First-principles data

Task: estimate the DFT (r2SCAN) result for C1 N1 Ti2 (C2/m) (-3% uniaxial strain along [100]).
Answer: d_max from C to its first coordination shell 2.139 angstrom and mean strain normal to the load axis 0.653 %

Task: estimate the MACE-MPA-0 (machine-learned potential) result for Ba2 Ir3 O8 (C2/m) (-1.2% biaxial strain in the (001) plane).
Answer: volume per atom 15.5 A^3/atom

Q: What does SOGGA give for Ta4VPd (Amm2) (+2% uniaxial strain along [100])?
A: The volume per atom is 16.3 A^3/atom.

Q: What does PET-MAD-S 1.6 (machine-learned potential) give for Ag5 Sc1 (C2/m) (+1% biaxial strain in the (010) plane)?
A: The E_strain is 0.704 meV per atom and the average in-plane normal stress (+ tensile, − compressive) is 0.556 GPa.

Q: What does hybrid DFT (HSE06) give for C1 N1 Na1 O1 (R3m)?
A: The calculated energy gap is 5.87 eV.

Q: What does vdW-DF-cx give for S1 Sb2 Se2 (R3m)?
A: The bulk modulus B is 44 GPa.

Q: What does DFT (r2SCAN) give for Bi1 Br1 Ca1 Se2 (C2/m) (-0.75% biaxial strain in the (001) plane)?
A: The volume per atom is 30.4 A^3/atom.

Task: estimate the BLYP result for CrHf2NbN4 (C2/m) (on the lattice of CrTi2NbN4).
Answer: magnetization M 0.11 Bohr magnetons per atom